Crystal; Symmetry; System; Theory; Exothermicity of O2 uptake (RPA) [eV per molecule]
Cu3NbTe4; P-42m; -; the RPA on a reaction (on r2SCAN's orbitals); 6.95
CuSe; R-3m; reaction: uptake_O2; the RPA on a reaction (on r2SCAN's orbitals); 3.06
gamma-GaSe; R3m, #160; -; the RPA on a reaction (on r2SCAN's orbitals); 6.35
defect chalcopyrite HgGa2Se4; I-4; reaction: uptake_O2; the RPA on a reaction (on r2SCAN's orbitals); 4.60